DFT results

Task: estimate the optB88-vdW//r2SCAN+rVV10 result for the reaction MoCp2H2 → MoH(C5H5)2* + H* (MoCp2H2 = bis(cyclopentadienyl)dihydridomolybdenum) on bare C54-TiSi2(001) (1.57 nm² cell) (remark: not checked against measurements; a structure isn't fully relaxed; the slab has a lower form).
Answer: reaction energy (from the separated reactants to the adsorbed products) -2.18 eV

Q: What does rev-vdW-DF2 give for breakdown of CCHCO already adsorbed on iridium (211) into CHC* and CO* (remark: not checked against measurements)?
A: The reaction energy (each species adsorbed separately) is -1.31 eV.

Task: estimate the rev-vdW-DF2 result for the reaction chain-C6* → CCCC* + C2* on Si-terminated IrSi(011) (axes b < a < c) (chain-C6: a chain of bare carbon atoms) (remark: not checked against measurements).
Answer: reaction energy (each species adsorbed separately) 0.62 eV

Q: What does rev-vdW-DF2 give for Al(C2H5)3Cl* dissociation into Al(C2H5)2Cl* and C2H5* on the Al/Sc-terminated Al3Sc(111) surface (remark: this method puts whole depositions too far uphill)?
A: The reaction energy (each species adsorbed separately) is -0.73 eV.

Task: estimate the r2SCAN+rVV10 result for the reaction PCl3 → PCl2* + Cl* (opening one of the surface's Si-Ge bonds) on Cl-terminated Si0.5Ge0.5(100)-(2×1) (one Cl per dimer atom) (1.22 nm² surface unit cell) (remark: not checked against measurements; one random arrangement of the alloy).
Answer: reaction energy (from the separated reactants to the adsorbed products) 0.69 eV

Q: What does optB88-vdW//rev-vdW-DF2 give for the reaction Al(CH3)3Cl* → Al(CH3)2Cl* + CH3* on Ru(0001) (remark: this method puts whole depositions too far uphill; a bond is so stretched that an adsorbate may be little more than its pieces)?
A: The reaction energy (each species adsorbed separately) is 0.12 eV.

Q: What does rev-vdW-DF2 give for the reaction cyclo[C(CH3)(O)CHCHCHCHCH]* → PhMe* + O* on Mo(110) (remark: not checked against measurements)?
A: The reaction energy (each species adsorbed separately) is -1.78 eV.

Q: What does optB88-vdW//r2SCAN+rVV10 give for the reaction MoO2Cl2 → MoOCl2* + O* at a full inhibitor layer of 3-hexyne (bound by hexyne → C6H9* + ½ H2; 3.4 per nm²) on clean W(110) surface (1.48 nm² surface unit cell) (remark: not checked against measurements)?
A: The reaction energy (from the separated reactants to the adsorbed products) is -2.86 eV.